Zr2ReTc [Fm-3m], (110) surface by r²SCAN+rVV10 → surface energy γ 2.75 J/m2
LiOH (01-13) [No. 164] by r²SCAN+rVV10 → surface energy γ 0.27 J/m2
L12 LiAl3 (111) by r²SCAN+rVV10 → surface energy γ 0.93 J/m2
BaInGeH [P-3m1], (0001) surface by r²SCAN+rVV10 → surface energy γ 0.72 J/m2
KMgH2F (110) [No. 123] by r²SCAN+rVV10 → surface energy γ 0.73 J/m2
RbYCu2Sb2 (0001) [No. 164] by r2SCAN → surface energy γ 0.41 J/m2
BaPt [P63/mmc], (10-10) surface by PBE → surface energy γ 0.52 J/m2
BaSiN2 (010) [No. 64] by r²SCAN+rVV10 → surface energy γ 0.70 J/m2
RePt2 (001) [No. 139] by PBE → surface energy γ 1.62 J/m2
Ba3PtO (001) [No. 62] by r²SCAN+rVV10 → surface energy γ 0.56 J/m2
TbTc2Si2 (001) [No. 139] by r2SCAN → surface energy γ 1.72 J/m2
CaScRh2 (311) [No. 225] by PBE → surface energy γ 1.33 J/m2
ScPd3B (111) [No. 221] by r²SCAN+rVV10 (remark: perhaps lowered by a distortion) → surface energy γ 1.59 J/m2
NiH (111) [No. 225], spin polarisation off by r2SCAN → surface energy γ 1.34 J/m2
Na2Sc4Pd5 (001) [No. 139] by r²SCAN+rVV10 → surface energy γ 0.28 J/m2
LaNiSb (10-12) [No. 194], spin polarisation off by r²SCAN+rVV10 → surface energy γ 1.06 J/m2